| Compound | System | Theory | Remark | Adsorbate-induced vacuum level shift relative to the adsorbate-free surface [eV] |
|---|---|---|---|---|
| non-crystalline SiO2 carrying 4.1 OH per nm² of surface | adsorbed product of the step O-H* + O-HfBr3* → (O)2HfBr2* + HBr (earlier: HfBr4 binds at O-H and loses Br as HBr), coverage 0.69 × 10¹⁴ cm⁻² | r2SCAN on r2SCAN+rVV10 geometries | one small patch, and a learned potential made the glass; the surface is metastable, as it has a lower form; the product may have lower forms | 0.03 |